Calculations on the reaction N-H* + Ru(EtCp)2 → N-Ru(EtCp)* + EtCpH (Ru(EtCp)2 = bis(ethylcyclopentadienyl)ruthenium) on aminated monoclinic HfO2(001), with 3.8 bridging NH2 and 3.8 bridging OH per nm² (1.06 nm² cell) with rev-vdW-DF2//r²SCAN+rVV10 (remark: not checked against measurements; the slab has a lower form) yield a reaction energy (from the separated reactants to the adsorbed products) of 1.13 eV, a reaction energy (from the separated reactants to the separated products) of 1.73 eV and a desorption energy of the gaseous product of 0.60 eV.